formula	space group	system	functional	remark	result
SiH2Cl2* → SiHCl2* + H* on the Si-terminated TaSi2(10-12) surface	-	-	r2SCAN+rVV10//rev-vdW-DF2	not checked against measurements	ΔE_rxn (species adsorbed separately) -0.46 eV
gas-phase reaction Ti(NHtBu)(OMe)3 → Ti(NH2)(OMe)3 + Me2C=CH2	-	-	ωB97M(2)//PBE0-D3(BJ)	not checked against measurements	ΔH‡ (298 K), one step 289.4 kJ mol⁻¹
fluorinated monoclinic HfO2(-111) surface at a F coverage of 18.3 nm⁻²	-	ligand transfer F* + Al(C2H5)3 → C2H5* + AlF(C2H5)2, which hands C2H5 to a top Hf atom (originally bonded to 5 F and 3 O), 1.31 nm^2 surface supercell	r2SCAN+rVV10	the starting site has a lower form; the surface is metastable, as it has a lower form	C-Hf separation at the saddle point (bond formed in the reaction) 2.35 Å; Al-F separation at the saddle point (bond formed in the reaction) 1.77 Å; interatomic Al-C distance in the activated complex (bond cleaved by the reaction) 2.47 Å; interatomic F-Hf distance in the activated complex (bond cleaved by the reaction) 2.11 Å; lower bound on the imaginary-mode wavenumber of the transition state 76 cm-1
amorphous SiO2 with 4.1 OH per nm²	-	reaction O-H* + Ru(tmm)(CO)3 → O-Ru(CO)3(tmm·H)* (Ru(tmm)(CO)3 = tricarbonyl(trimethylenemethane)ruthenium) at a full inhibitor layer of (3-aminopropyl)triethoxysilane (bound by APTES + H* → SiC7H18NO2* + C2H6O; 1.4 per nm²), 1.45 nm² cell	HSE06-D3(BJ)//r2SCAN+rVV10	not checked against measurements; one patch of a glass that a learned potential made; the slab has a lower form	final-state energy with products adsorbed, relative to reactants at infinite separation 0.35 eV
vapor-phase elimination of atomic O from SbO(OH) to give Sb(OH)	-	-	CCSD(T)//ωB97X-D3(BJ)	not checked against measurements	BDE(0 K) 4.87 eV
AsH3 on pristine rutile-type SnO2(110)	-	coverage 0.78 per nm², reacted: split into AsH2 (on O) and H (on O), 1 As-H bond opened	RPBE-D3//r2SCAN+rVV10	not checked against measurements; electrons probably enter the slab's conduction band, so it's sensitive to the cell and method; depends on the slab's thickness; other products may be lower	reactive adsorption energy from the gas (negative if exothermic) -1.91 eV
isolated neutral Ga–Ge diatomic system	-	ΔE = E_pair − ΣE_atom, lowest electronic state identified	scalar-relativistic MP2	not checked against measurements	energy relative to the separated atoms at R = 1.3 Å 24.69 eV; energy relative to the separated atoms at R = 1.4 Å 15.54 eV; energy relative to the separated atoms at R = 1.5 Å 9.302 eV; energy relative to the separated atoms at R = 1.6 Å 5.273 eV; energy relative to the separated atoms at R = 1.8 Å 0.896 eV; energy relative to the separated atoms at R = 2 Å -1.160 eV
isolated neutral Y–Ir diatomic system	-	lowest electronic state found, classical scattering, repulsive part of the potential, vs. center-of-mass energy	scalar-relativistic MP2	not checked against measurements; far from CCSD(T), as second order isn't enough	momentum transfer cross-section σmt at a collision energy of 100 eV 4.80 Å²; momentum transfer cross-section σmt at a collision energy of 300 eV 3.27 Å²
gaseous MoF2Cl4	-	name: tetrachlorodifluoromolybdenum	ωB97M-V//ωB97X-D3(BJ)	-	Mo 4d component of the MO hosting the attached electron after geometry relaxation of the anion 57 %; Cl 3p component of the MO hosting the attached electron after geometry relaxation of the anion 40 %; RMS orbital radius of the additional electron in the relaxed negative ion 1.8 Å
rhombohedral LaAlO3	R-3c	Ru on Al's site	DD-RSH-CAM	less sure for a partly filled d or f shell; r2SCAN misplaces the host's 4f levels; the host's gap may be too wide	double donor level (2+/+) above Ev 2.31 eV; double donor level (2+/+) below Ec 4.08 eV; donor level (+/0) above Ev 3.20 eV; donor ionization energy (+/0) 3.19 eV; acceptor ionization energy (0/-) 4.09 eV; acceptor level (0/-) below Ec 2.30 eV
gaseous BMe2(NHtBu)	-	name: (tert-butylamino)dimethylborane	B2GP-PLYP-D3(BJ)//ωB97X-D3(BJ)	not checked against measurements	AIE 8.58 eV
gas-phase reaction Si(OMe)4 + H2S → Si(OMe)3(SH) + MeOH	-	-	PBE0-D3(BJ)	not checked against measurements	reaction enthalpy ΔHr at T = 298 K 47.1 kJ mol⁻¹; reaction entropy ΔSr (298 K, 1 bar) 25 J/(mol K)
RuH(PF3)2* → Ru(PF3)2* + H* on the Al-terminated RuAl(100) surface	-	-	rev-vdW-DF2	this method missed its lab check	activation barrier relative to the adsorbed reactant 0.88 eV
the reaction Ir(CO)3* → Ir(CO)2* + CO* on Si-terminated IrSi(011) (axes b < a < c)	-	-	harmonic transition-state theory on r2SCAN+rVV10//rev-vdW-DF2	the same calculation in rev-vdW-DF2 missed its lab check on barriers	log10(k1/s⁻¹), forward step, T = 200 °C 6.1; log10(k1/s⁻¹), forward step, T = 300 °C 7.3; log10(k1/s⁻¹), forward step, T = 400 °C 8.2; log10 of the reverse rate coefficient in s⁻¹ per surface site at 300 °C, for unit coverages of the reacting species 3.3
gas-phase electron-impact dissociative ionization GaH(AsH3) + e⁻ → AsH3⁺ + GaH + 2e⁻	-	-	PBE0-D3(BJ)//ωB97X-D3(BJ)	not checked against measurements	thermochemical onset at 0 K 9.95 eV
the reaction P2* → 2 P* on Al/Sc-terminated Al3Sc(111)	-	-	r2SCAN+rVV10//rev-vdW-DF2	the same calculation in rev-vdW-DF2 missed its lab check	activation barrier relative to the adsorbed reactant 0.52 eV
dissociation of adsorbed (CH3)3CNH2 into adsorbed CH3C(CH2)(CH3)NH2 and H on Ir(111)	-	-	optB88-vdW//rev-vdW-DF2	not checked against measurements	ΔE_rxn (species adsorbed separately) -0.16 eV
O(2×1)/Mo(110) with threefold-hollow adsorption at θ_O = 0.5	-	surface O atom (bonded to 3 Mo, and to W of the adsorbate; 0.1 Å above the adsorbate-free surface's top heavy atom) beside intact adsorbed WF6, 0.89 nm⁻² coverage	r2SCAN+rVV10	-	d_min(O–Mo) 2.12 Å; longest O–Mo bond length 2.21 Å; bond length between surface O and adsorbate W 1.97 Å
dangling bond of N3≡Ga• type near the SiO2 interface with both polar faces of GaN	-	0.7 Å into the GaN from interface 1, the Ga face, (0001), of GaN against SiO2, total charge 0, reaction: Ga-H + H2O → Ga-OH + H2	HSE	one path at one site in one model; the molecule starts bonded to another atom; an end point may not be fully relaxed; the path dips below its end; not checked against measurements	ΔE = E_final − E_initial 2.28 eV
gas-phase reaction NH2Br → NHBr + H	-	-	PBE0-D3(BJ)	-	d(N-H) to the leaving ligand in the reactant 1.016 Å; cumulative Wiberg-Mayer bond order of the leaving ligand to the remaining fragment 0.88; k_rel (relaxed force constant) of the bond undergoing dissociation 685 N/m; q_Bader(leaving ligand) in the reactant 0.39 e; electronic dissociation energy to unrelaxed fragments 411 kJ mol⁻¹
W native oxide, modeled as a-WO3 with 4.1 OH/nm²	-	reaction O-H* + Ru(tmm)(CO)3 → O-Ru(CO)3(tmm·H)* (Ru(tmm)(CO)3 = tricarbonyl(trimethylenemethane)ruthenium), surface cell area 1.46 nm², p = 10 Pa	transition-state theory on optB88-vdW//r2SCAN+rVV10	r2SCAN+rVV10 missed its lab check on sticking probabilities; one patch of a glass that a learned potential made; the product can fall back, so it assumes a further step that takes 1 s	common logarithm of the net per-site reaction rate in s⁻¹ at 150 °C, competition from other reactions ignored -1.9; common logarithm of the net per-site reaction rate in s⁻¹ at 250 °C, competition from other reactions ignored -3.5; common logarithm of the net per-site reaction rate in s⁻¹ at 350 °C, competition from other reactions ignored -5.2; common logarithm of the net per-site reaction rate in s⁻¹ at 450 °C, competition from other reactions ignored -6.4
the gas-phase dissociative electron attachment e⁻ + SiF(OH)3 → Si(OH)3 + F⁻	-	-	B2GP-PLYP-D3(BJ)//ωB97X-D3(BJ)	not checked against measurements	thermochemical onset at 0 K 3.63 eV
gaseous HfCp	-	name: (cyclopentadienyl)hafnium	ωB97M-V//ωB97X-D3(BJ)	a ground state's spin is unsure; spin-contaminated	E(cation, optimized) − E(cation, neutral geometry) -0.05 eV
gas-phase reaction NHCl2 → NHCl + Cl	-	-	PBE0-D3(BJ)	-	d(N-Cl) to the leaving ligand in the reactant 1.735 Å; cumulative Wiberg-Mayer bond order of the leaving ligand to the remaining fragment 1.00; k_rel (relaxed force constant) of the bond undergoing dissociation 276 N/m; q_Bader(leaving ligand) in the reactant 0.04 e; electronic dissociation energy to unrelaxed fragments 211 kJ mol⁻¹